r²SCAN on r²SCAN+rVV10 geometries run on clean (-111)-oriented monoclinic HfO2 surface, surface O atom (bonded to 2 Hf, and to Si of the adsorbate; 0.2 Å above the adsorbate-free surface's top heavy atom) beside reacted Si2Cl6 (split into Cl4Si2 (on Hf and O) and 2 × Cl (on Hf)), coverage 0.76 per nm² (remark: other products may be lower) finished: O Bader charge (ground state) = -1.51 e, Bader atomic charge q(O) in the core-hole final state, hole charge counted = -0.89 e
optB88-vdW//rev-vdW-DF2 run on the reaction CH3CO* + O* → CH2CO* + OH* on W(110) (remark: not checked against measurements) finished: ΔE of reaction with adsorbates at infinite separation = 1.08 eV
RPBE on rescaled r²SCAN geometries run on RhAl (Pm-3m), free-standing 1.55 nm diameter [111] nanowire, 74 atoms per repeat, as Al37Rh37, 300 K, current along the wire (remark: not checked against measurements; a slightly lower magnetic state may exist; the k-mesh may miscount a channel) finished: ballistic conductance Gb with EF shifted by -0.2 eV = 9.15 G₀, ballistic conductance Gb with EF shifted by -0.1 eV = 9.64 G₀, ballistic conductance Gb with EF shifted by +0.1 eV = 5.76 G₀, ballistic conductance Gb with EF shifted by +0.2 eV = 5.70 G₀
transition-state theory on optB88-vdW//r²SCAN+rVV10 run on clean (100)-oriented TiN surface, bis(ethylbenzene)molybdenum adsorbed on a full inhibitor layer of bis(dimethylamino)dimethylsilane (bound by SiMe2(NMe2)2 → SiC4H12N* + C2H6N*; 1.1 per nm²), 1.78 nm² cell (remark: not checked against measurements; a structure isn't fully relaxed; with estimated vibrations) finished: Arrhenius Ea for molecular desorption at 250 °C = 0.90 eV, log10 k_des (k_des in s⁻¹) for desorption of the intact molecule at 150 °C = 7.7, log10 k_des (k_des in s⁻¹) for desorption of the intact molecule at 250 °C = 9.8, log10 k_des (k_des in s⁻¹) for desorption of the intact molecule at 350 °C = 11.2